Simulation summary

At the scalar-relativistic CCSD(T) level, an isolated neutral B–Cs atom pair (lowest-lying state found, measured from the free-atom dissociation limit) (remark: not checked against measurements) shows an interatomic potential energy U(r) at r = 0.2 Å of 5264.3 eV, an interatomic potential energy U(r) at r = 0.25 Å of 3278.0 eV, an interatomic potential energy U(r) at r = 0.3 Å of 2165.0 eV, an interatomic potential energy U(r) at r = 0.35 Å of 1511.6 eV, an interatomic potential energy U(r) at r = 0.4 Å of 1101.1 eV and an interatomic potential energy U(r) at r = 0.5 Å of 621.7 eV.

According to ωB97X-D3(BJ), gaseous InMe(OiPr) (name: isopropoxo(methyl)indium) has a r(In-C) (center to ligand) of 2.185 Å, a d(In–O) of 2.012 Å and an angle between the In–C and In–O bonds of 109 deg.

At the r2SCAN+rVV10 level, wurtzite GaN alloyed with Sc at 33.3% of the cation sites ((0001) film, equibiaxial strain +3%, one SQS realization, cell contents Ga32Sc16N48) (remark: not checked against measurements) shows a static dielectric constant perpendicular to c at fixed strain of 11.44 and an ε_33^S (static) of 15.91.

According to ωB97M-V/SMD//B3LYP-D4 with 12 explicit outer waters, the aqueous [NbOCl(OH)2(H2O)2] complex (octahedral, S = 0) has a summed IAO partial charge of the outer waters of 0.21 e.

According to transition-state theory on r2SCAN+rVV10, MoO2Cl2 adsorbed on a full inhibitor layer of N,N-dimethylaniline (bound by PhNMe2 → C8H10N* + ½ H2; 2.0 per nm²), less one molecule per cell, on bare Mo(110) surface (1.54 nm² periodic slab, gas held at 10 Pa) (remark: not checked against measurements; with estimated vibrations) has a log10 of the equilibrium fractional coverage by the intact molecule at 400 °C, ignoring reactions of 0.0.

According to r2SCAN meta-GGA, an O atom (bonded to 1 In, 1 Ga and 2 Zn; 3.71 Å from the defect) at interstitial H (charge -1; as a hydroxyl; nearest metals Ga at 2.3 Å, Ga at 2.6 Å, In at 2.9 Å, Ga at 2.9 Å and Zn at 3.0 Å) in amorphous InGaZnO4 quenched at 270 K/ps (remark: such values missed their lab check; a learned potential made the glass; metals trap two of the electrons, and in HSE06 such forms are almost never as stable as charge +1; includes a lasting rearrangement of the glass) has an oxygen-17 quadrupolar coupling C_Q of 3.28 MHz and a η (EFG) of 0.52.

At the LDA on r2SCAN+rVV10 geometries level, Al dopant on the Zn sublattice at the (21-30)-plane 180° domain wall in wurtzite ZnO (IDB*-type boundary kinked every 2½ cells, advancing by displacement of its kinks, defect in the +1 charge state, 89 Å² of wall per defect) (remark: not checked against measurements; uncorrected for its images' field, which can attract the wall) shows a domain-wall binding energy of the defect (positive = bound) of 0.113 eV and an energy difference between the two domains (absolute value) of 0.001 eV.

According to GGA-PBEsol, Sn_6 cluster adsorbed on Ru(0001) (best structure from the search, no reaction with the substrate) (remark: the same calculation in r2SCAN+rVV10 missed its lab check; the program warned about an electronic state) has an energy released per atom on forming the adsorbed cluster from free gas-phase atoms (positive if exothermic) of 4.98 eV.

According to RPBE//rev-vdW-DF2, the elementary step cyclo[C(CH3)CH2CH2CH2CH]* → cyclo[C(CH3)CH2CH2CHCH]* + H* on the Al/Sc-terminated Al3Sc(111) surface (remark: not checked against measurements) has a ΔE_rxn (species adsorbed separately) of 0.22 eV.

At the harmonic transition-state theory on optB88-vdW//rev-vdW-DF2 level, the dissociation of Al(CH3)3* into Al(CH3)2* and CH3* on the Rh(111) surface precovered with CH3 at 7.0 nm⁻² (periodic surface cell of 1.01 square nanometres) (remark: the same calculation in rev-vdW-DF2 missed its lab check on clean surfaces' barriers; the saddle has no imaginary mode on a rigid slab; the saddle is mainly another motion than the bond's breaking; may be too fast, as any rise to the separated fragments isn't counted) shows a decadic logarithm of the forward rate coefficient in s⁻¹ at 200 °C of 0.7, a decadic logarithm of the forward rate coefficient in s⁻¹ at 300 °C of 2.2, a decadic logarithm of the forward rate coefficient in s⁻¹ at 400 °C of 3.3 and a base-10 logarithm of the reaction probability per incident gas molecule at 300 °C, if not blocked by the layer of -8.0.

According to PBEsol + Boltzmann transport with a constant mean free path, CaHg3 (space group P63/mmc) (r2SCAN structure) (remark: the same calculation in r2SCAN missed its lab check) has an apparent charge-carrier density from the modulus of the mean Hall constant at 295 K of 3.88 ×10²² cm⁻³ and a μ_Hall/ℓ (T = 295 K, MFP ℓ in nm) of 1.28 cm² V⁻¹ s⁻¹.

At the ωB97X-D3(BJ) level, gaseous MoPhF5 (name: pentafluoro(phenyl)molybdenum) shows a r(Mo-C) (center to ligand) of 2.099 Å, a minimum Mo–F distance between central atom and ligand of 1.833 Å, a center-to-ligand d_max(Mo–F) of 1.845 Å, a smallest angle subtended at molybdenum by its carbon and fluorine neighbours of 79 deg, a maximum C–Mo–F valence angle of 146 deg and a smallest angle between two Mo–F bonds at the same Mo atom of 80 deg.

At the r2SCAN on HSE06 geometries level, a N vacancy paired with an O antisite on the N site (V_N–O_N) in sinoite (disilicon dinitride oxide) (charge -1, spin 1/2, about C1 symmetry, nucleus: O with 2 Si at 1.63 to 1.65 Å, part of the defect, 2.59 Å from the atom with the most spin) (remark: in a test radical the isotropic part was over 25% off the all-electron value) shows an isotropic part of the ¹⁷O hyperfine tensor of -27.5 MHz and an axial component of the ¹⁷O hyperfine tensor, (A∥ − A_iso)/2 of -1.80 MHz.

At the r2SCAN+rVV10 level, one NH3 molecule in Si28B6P4O75 model of BPSG with three B and two P for every 14 Si (remark: not checked against measurements; the glass is a bond-switching model; in some cells a structure isn't fully relaxed) shows a ΔE_sol (free gas → lowest-energy site, negative if exothermic, median over 5 cells) of -0.99 eV and an incorporation energy with zero-point correction at the most stable site (from the free gas, negative if exothermic, median over 5 cells) of -0.81 eV.

At the r2SCAN-D4//ωB97X-D3(BJ) level, gaseous CrOCl⁺ (triplet, cation of: chlorooxochromium) (remark: the singlet is spin-contaminated, so the true gap is probably about twice this; a ground state's spin is unsure) shows a ΔE_elec(singlet − triplet) of 0.26 eV.

According to GGA-PBEsol, pseudomorphic Nb on Pd(111) (remark: the same calculation in r2SCAN+rVV10 missed its lab check on wetting; the program warned about an electronic state) has a monolayer binding energy per adatom, relative to atoms in vacuum, for the first ML (> 0 if bound) of 7.54 eV.

According to r2SCAN+rVV10, an unsupported 6-cation-layer (001) slab cleaved from ferroelectric o-HfO2 (Pca21) (polar axis along c, 2 × (O → 2 F) per face per 26 Å² cell, face polarity as cut) (remark: not checked against measurements; the film left that phase as it relaxed, and what it became depends on the search) has an effective coordination number (ECoN) of cation layer 1 from the positive polar face of 6.9, an effective coordination number (ECoN) of cation layer 2 from the positive polar face of 6.8, an effective coordination number (ECoN) of cation layer 3 from the positive polar face of 6.8, an effective coordination number (ECoN) of cation layer 4 from the positive polar face of 6.8, an effective coordination number (ECoN) of cation layer 5 from the positive polar face of 6.8 and an effective coordination number (ECoN) of cation layer 6 from the positive polar face of 6.9.

At the scalar-relativistic r2SCAN level, an isolated neutral F–In atom pair (collision: head-on, energy: CM frame, electronic state: lowest found) (remark: not checked against measurements) shows a r_min at 1000 eV of 0.4799 Å and a r_min at 3000 eV of 0.3126 Å.

According to rev-vdW-DF2//r2SCAN+rVV10, the etch step *Ga + *OH + HCl(g) → *Ga-Cl + H2O(g) (HCl turning OH into H2O) on GaN(10-10) with coadsorbed OH (one on each surface Ga) and H (one on each surface N) (lateral cell size: 0.99 nm²) (remark: not checked against measurements) has an overall reaction energy (isolated reactants to isolated products) of -0.54 eV, an E(adsorbed products) − E(separated reactants) of -1.07 eV and an energy required to desorb the volatile reaction product of 0.54 eV.

At the r2SCAN with semicore states level, an In atom (bonded to 6 O at 2.14 to 2.31 Å) in amorphous In-Ga-Zn oxide (In:Ga:Zn = 3:1:2) (defect-free, quenched sample 1) (remark: such values missed their lab check, which had only other elements; a learned potential made the glass) shows a quadrupole coupling constant C_Q of ¹¹⁵In of 158 MHz.

According to HSE06 on r2SCAN+rVV10 geometries, an unsupported (101) slab of rutile TiO2 (space group P42/mnm) containing 3 cation layers (before adsorption) (remark: not checked against measurements; the k-mesh can miss a band edge) has an IP (average of both sides) of 7.50 eV, an EA (average of both surfaces) of 4.01 eV and a calculated band gap (counting any surface states) of 3.49 eV.

According to rev-vdW-DF2, TiCl* dissociation to Ti* + Cl* at the N/Ti-terminated TiN(100) surface (remark: this method puts whole depositions too far uphill) has a ΔE_rxn (species adsorbed separately) of 1.01 eV.

According to HSE06-D3(BJ)//r2SCAN+rVV10, the etch step *ZrF5 + HF(g) → *ZrF5-F + H (on 1 O) (HF splitting its H-F bond) on fluorinated monoclinic ZrO2(-111), with 18.0 F per nm² (lateral cell size: 1.33 nm²) (remark: not checked against measurements; other bonds change too; the surface is metastable, as it has a lower form) has an energy of the same dissociation (from the separated reactants to its lowest product found, which may be bonded otherwise than in the equation) of 0.32 eV.

At the RPBE on rescaled rev-vdW-DF2 geometries level, aluminum substituting for a single silicon atom 0.6 Å beneath the nickel-terminated (100) surface of delta-Ni2Si (cell edges b₀ < a₀ < c₀) (remark: the same calculation in rev-vdW-DF2 missed its lab check on pure metals; the clean slab may be magnetic) shows a substitution energy E_sub (Al on the Si site, elemental solid reference states) of 0.34 eV.

At the ωB97M-V//ωB97X-D3(BJ) level, gaseous InCl(AsH3) (name: (arsine)chloroindium) (remark: not checked against measurements) shows an ionization energy without geometry relaxation of 8.95 eV, an adiabatic IE of 8.36 eV, a vertical first electron affinity of 0.31 eV, an adiabatic electron affinity of 0.43 eV and a negative-ion vertical detachment energy of 0.54 eV.

According to PBE0-D3(BJ)/SMD//B3LYP-D4, the aqueous cleavage of the Si-N bond of Si(OH)2-NH in the ring Si(OH)2NH(SiH2NH)2 (a cluster model of silicon nitride) by F⁻ (3 further explicit waters, etchant at 1 mol/L, associative path) (remark: this method missed its lab check; ωB97M-V's Si-N barriers are far below those from measured etch rates) has a ΔG‡(25 °C, largest rise from reactants or any earlier minimum) of 64.0 kJ/mol and a common logarithm of the transition-state theory (TST) rate per bond per second in 1 molar etchant at 25 °C of 1.6.

At the transition-state theory on r2SCAN+rVV10 level, the reaction SiH2Cl2(g) → SiH2Cl* + Cl* (dissociative adsorption; SiH2Cl goes to the C atom and Cl to the Si atom) at the two atoms of one dimer (bare Si and bare C) on otherwise H-covered Si(001)-2×1 (2.36 nm² cell) (remark: this method missed its lab check on barriers) shows a log10 of the number of barrier crossings per second per free site from the gas at 1 Torr, 400 °C of 3.2, a log10 of the number of barrier crossings per second per free site from the gas at 1 Torr, 600 °C of 2.8, a log10 of the number of barrier crossings per second per free site from the gas at 1 Torr, 800 °C of 2.7, a log10 of the number of barrier crossings per second per free site from the gas at 1 Torr, 1000 °C of 2.6, a log10 of the rate constant in s⁻¹ from the adsorbed state at 400 °C of 11.4 and a log10 of the rate constant in s⁻¹ from the adsorbed state at 600 °C of 11.5.

According to r2SCAN meta-GGA, interstitial Ti (Ti_i) in β-silicon nitride (total magnetic moment 3 μB for q = +1 and 2 μB for q = 0) (remark: one charge is never the lowest (negative U); this method missed its lab check) has a (0/+1) defect level above the top of the valence band of 4.28 eV and a donor ionization energy (0/+1) of 0.70 eV.

According to PBE0-D3(BJ)//ωB97X-D3(BJ), the gas-phase dissociative ionization e⁻ + Sn(tBu) → Sn + tBu⁺ + 2 e⁻ (remark: not checked against measurements; an atom's spin-orbit lowering may be too small) has an E_th (thermochemical, 0 K) of 8.43 eV.

According to ωB97M-V//r2SCAN+rVV10, the ligand transfer F* + SiCl4 → Cl* + SiFCl3, which hands Cl to the added Al atom (originally bonded to 5 F) on α-AlF3(01-12) with one added AlF3 unit (1.92 nm² cell) (remark: r2SCAN+rVV10 missed its lab check on barriers; a higher saddle may lie on the way; the barrier may be largely the molecule's release from another site; the product has a lower form) has a highest overall barrier between any state and a later state, with the desorption step counted of 1.38 eV.

According to PBE0-D3(BJ)//ωB97X-D3(BJ), the capture of a free electron by vapor-phase RhBr(CO)3 with dissociation to RhBr(CO)2⁻ + CO (remark: not checked against measurements) has an E_th (thermochemical, 0 K) of -0.87 eV.

At the ωB97M-V//ωB97X-D3(BJ) level, gaseous SnH2Et (name: ethyldihydridotin) shows a Sn 5p contribution to the orbital occupied by the extra electron at the optimized anion geometry of 63 %, a Sn 5s contribution to the orbital occupied by the extra electron at the optimized anion geometry of 19 %, a H 1s contribution to the orbital occupied by the extra electron at the optimized anion geometry of 9 %, a C 2p contribution to the orbital occupied by the extra electron at the optimized anion geometry of 7 % and a root-mean-square radius of the excess electron's orbital at the optimized anion geometry of 2.0 Å.